gaseous VS2, name: vanadium disulfide
functional: binary-encounter-Bethe (BEB) theory on Hartree-Fock orbitals with an ωB97M-V threshold
remark: not checked against measurements; its ionization threshold is unsure; Hartree-Fock's electronic state may differ from DFT's
maximum total electron-impact ionization cross section: 10.7 Å²
electron kinetic energy at the ionisation cross-section peak (E_peak): 64 eV

reaction Ta((CH3)3CN)(N(CH3)2)2* → Ta(N(CH3)2)2* + (CH3)3CN* on N-terminated ε-TaN(10-11)
functional: harmonic transition-state theory on rev-vdW-DF2
remark: this method missed its lab check on barriers; the saddle has no imaginary mode on a rigid slab
lg(k_fwd/s⁻¹) at 200 °C: 1.5
lg(k_fwd/s⁻¹) at 300 °C: 3.4
lg(k_fwd/s⁻¹) at 400 °C: 4.8
log10 of the reverse rate constant in s⁻¹ at 300 °C, per site at unit coverages: 2.4

HfSi (space group Pnma), (011) surface, outer planes as cut: Hf2/Si2/Si2/Hf2 at depths of 0.0/0.8/1.5/2.3 Å, axes: 6.9 × 3.8 × 5.2 Å
functional: rev-vdW-DF2
remark: not checked against measurements
E_vac − EF: 3.60 eV

surface reaction Rh(acac)3(ads) → Rh(acac)2(ads) + acac(ads) on Rh(111) at an initial H coverage of 5.1 nm⁻², 1.57 nm² cell, acac: acetylacetonate
functional: harmonic transition-state theory on r²SCAN+rVV10//rev-vdW-DF2
remark: the same calculation in rev-vdW-DF2 missed its lab check on clean surfaces' barriers; the energy of spin polarization is rev-vdW-DF2's; any barrier to entering the layer is left out; DFT didn't follow the whole path; the slab's lower magnetic state isn't used; may be too fast, as any rise to the separated fragments isn't counted
log10 γ (reaction probability per gas-phase collision with the surface, no blocking by the layer, 300 °C): 0.0

clean Cu(111) surface, bis(ethylcyclopentadienyl)ruthenium adsorbed on a full inhibitor layer of butanethiol (bound by BuSH → C4H9S* + ½ H2; 6.1 per nm²), less one molecule per cell,, 1.48 nm² cell
functional: transition-state theory on optB88-vdW//r²SCAN+rVV10
remark: not checked against measurements; with estimated vibrations
molecular desorption activation energy from the local Arrhenius slope at 250 °C: 0.92 eV
lg(k_des/s⁻¹), molecular desorption, T = 150 °C: 7.3
lg(k_des/s⁻¹), molecular desorption, T = 250 °C: 9.4
lg(k_des/s⁻¹), molecular desorption, T = 350 °C: 10.8

single interstitial Cu atom in a-Sc₂O₃, charge +1, mean over cells
functional: r²SCAN
remark: a learned potential made the glass
q_Bader(Cu) at the migration saddle: 0.63 e
total magnetic moment at the transition state of migration: 0 μB
nearest-neighbour distance of Cu at the migration saddle point: 1.87 angstrom
E_strain of the glass (transition state of migration): 1.50 eV

reaction 6 Mo(s) + AlH3(N(CH3)3)(g) → 3 Mo2C(s) + AlN(s) + 6 H2(g)
functional: rev-vdW-DF2
remark: this method missed its lab check, putting depositions too far uphill
electronic contribution to the reaction energy: -3.46 eV
reaction Gibbs energy at 200 °C with all gaseous species at partial pressures of 1 bar: -7.13 eV
reaction Gibbs energy at 300 °C with all gaseous species at partial pressures of 1 bar: -7.68 eV
reaction Gibbs energy at 400 °C with all gaseous species at partial pressures of 1 bar: -8.24 eV

alpha-quartz silicon(IV) oxide (space group P3₂21), C substituting for Si adjacent to F substituting for O (CSi–FO), charge +1, C1 symmetry, local vibrational mode: the 2nd highest of 4
functional: r²SCAN
remark: its lab check passed, but had no case like this
Δω_harm (¹²C→¹³C at defect C): -38.8 cm⁻¹

RuAl (ruthenium monoaluminide) (space group Pm-3m), free-standing [111] NW (diameter 0.44 nm), 6 atoms per repeat, as Al3Ru3
functional: RPBE on rescaled r²SCAN geometries
max. site magnetic moment: 0.76 μB
algebraically smallest magnetic moment on any atom (largest moment defined as positive): -0.02 μB
Σμ_i over all atoms in the 6-atom cell: 2.22 μB

Si2ON2 (space group Cmc21), interstitial Cu
functional: r²SCAN
remark: this charge state isn't settled
copper Bader net charge at a total defect charge of -2: -0.15 e
copper Bader net charge at a total defect charge of -3: -0.37 e

alpha-gallium sesquioxide, H interstitial (Hᵢ)
functional: DD-RSH-CAM + a hydrogenic model with r²SCAN's band mass
remark: the host's gap may be too wide; this method missed its lab check
(0/+) CTL above the VBM: 5.89 eV
donor ionization energy (0/+): 0.02 eV

InP (indium monophosphide) (space group F-43m), in uniaxial strain normal to (100), lateral lattice held
functional: r²SCAN
d(In–P) of the most stretched bond at tensile strain ε = 0%: 2.558 angstrom
d(In–P) of the most stretched bond at tensile strain ε = 1.2%: 2.568 angstrom
d(In–P) of the most stretched bond at tensile strain ε = 3%: 2.583 angstrom
d(In–P) of the most stretched bond at tensile strain ε = 6%: 2.610 angstrom
d(In–P) of the most stretched bond at tensile strain ε = 9%: 2.636 angstrom
d(In–P) of the most stretched bond at tensile strain ε = 12%: 2.664 angstrom

Zr(NEtMe)4 adsorbed on hydroxylated α-Al2O3(0001), with 15.3 bridging OH per nm², coverage 0.73 per nm², intact
functional: r²SCAN+rVV10
Q_Bader(adsorbate), net: 0.09 e
ΔE_vac on adsorption: 0.21 eV

wurtzite aluminium nitride (space group P6₃mc), P interstitial (Pᵢ), in the growth that favours it most, with chemical potentials relative to the elements of 0 eV for P
functional: r²SCAN with HSE06 band edges
remark: a lower state may be missing; an unsure finite-size correction; not checked against measurements
ΔEf(q = +5) with the Fermi energy at the VBM: -1.25 eV
ΔEf(q = +4) with the Fermi energy at the VBM: 0.14 eV
ΔEf(q = +3) with the Fermi energy at the VBM: 1.20 eV
ΔEf(q = +2) with the Fermi energy at the VBM: 3.44 eV

H2O2 adsorbed on a free monolayer of MoS2, with one top S in 16 missing, coverage 0.72 per nm², intact
functional: r²SCAN+rVV10
remark: at best metastable, as a reacted form is lower in r2SCAN+rVV10
Q_Bader(adsorbate), net: -0.03 e
ΔE_vac on adsorption: 0.17 eV

Si(100)-(2×1) passivated with one Br per dimer atom (two per dimer), etch step (*Si)2SiBr2 → the surface without it + SiBr2(g) (SiBr2 leaving; once the site has reacted with 1 HBr), 1.18 nm² cell
functional: HSE06-D3(BJ)//r²SCAN+rVV10 with a ωB97M-V cluster correction
remark: r2SCAN+rVV10 missed its lab check on barriers; includes the strain of a crowded layer
ΔE‡: 2.02 eV
Ea,rev (from the adsorbed products): 0.19 eV
overall activation barrier including product desorption (maximum energy increase from any state to a subsequent one): 2.53 eV

near-interface N dangling bond with two Si back bonds for Si₃N₄ on polar-oriented GaN, 1.8 Å into the amorphous Si3N4 from interface 2, the N face, (000-1), of GaN against Si3N4, total charge 0, reaction: N-H → bare N + H on a nearby anion
functional: HSE06
remark: one path at one site in one model; not checked against measurements
activation energy of the forward reaction: 1.26 eV
barrier height for the reverse reaction: 1.17 eV
reaction energy, ΔE: 0.09 eV

amorphous multicomponent oxide with In, Ga and Zn cations in a mole ratio of 2:2:1, O atom (bonded to 2 In and 1 Ga at 1.83 to 2.24 Å), defect-free, quenched sample 2
functional: r²SCAN
remark: such values missed their lab check; a learned potential made the glass; the sign means little, as η is near 1
¹⁷O C_Q: 3.70 MHz
EFG tensor asymmetry: 0.91

low-density non-crystalline InGaZnO₄ (mass density 5.53 g/cm³), O atom (bonded to 1 In and 3 Zn at 1.99 to 2.15 Å), defect-free, quenched sample 5
functional: LAK on r²SCAN geometries
remark: such values missed their lab check; a learned potential made the glass
¹⁷O C_Q: -2.19 MHz

Rh₂Si (rhodium silicide) (space group Pnma), (102) face, outer planes as cut: Rh/Rh/Rh/Rh at depths of 0.0/0.5/0.9/1.1 Å, axes: 5.5 × 3.9 × 7.4 Å
functional: rev-vdW-DF2
remark: not checked against measurements
E_vac − EF: 4.94 eV

*CH₃C(O)CHC(CH₂)O → *CH₂C(O)CHC(CH₂)O + *H over Mo(321)
functional: harmonic transition-state theory on rev-vdW-DF2
remark: this method missed its lab check on barriers
lg(k_fwd/s⁻¹) at 200 °C: 7.9
lg(k_fwd/s⁻¹) at 300 °C: 8.8
lg(k_fwd/s⁻¹) at 400 °C: 9.3
log10 of the reverse rate constant in s⁻¹ at 300 °C, per site at unit coverages: 4.7

amorphous multicomponent oxide with In, Ga and Zn cations in a mole ratio of 10:1:1, H atom (of a hydroxyl; nearest O at 0.973 and 2.21 Å; its O has In at 2.11 Å (which has 6 O), In at 2.13 Å (6 O)) at interstitial H (charge +1; as a hydroxyl; nearest metals In at 2.6 Å, In at 2.6 Å, Ga at 2.7 Å, In at 3.1 Å and Zn at 3.2 Å)
functional: HSE06 on r²SCAN geometries
remark: such values missed their lab check, which had only other elements; a learned potential made the glass
electric quadrupole coupling constant C_Q of the ²H nucleus: 0.276 MHz
EFG tensor asymmetry: 0.06

amorphous Si₃N₄ with 4.3 NH₂ and 4.3 NH per 100 Å² of surface, reaction N-H* + MoO2Cl2 → N-MoO2Cl* + HCl at a full inhibitor layer of butanoic acid (bound by nPrCOOH + NH2* → C4H7O2* + NH3; 4.3 per nm²), 1.16 nm² cell
functional: rev-vdW-DF2//r²SCAN+rVV10
remark: not checked against measurements; its edge-sharing tetrahedra may be unusually reactive; one patch of a glass that a learned potential made; the slab has a lower form
transition-state energy referenced to the reactants at infinite separation: 0.71 eV
barrier height measured from the adsorbed state: 1.46 eV
reaction energy to the adsorbed products, relative to the separated reactants: 0.02 eV
reaction energy including product desorption, relative to the separated reactants: 0.45 eV

gaseous InCl(OiPr)⁺, singlet, cation of: chloro(isopropoxo)indium
functional: ωB97X-D3(BJ)
remark: the ion is at best metastable
zero point energy (ZPE): 2.700 eV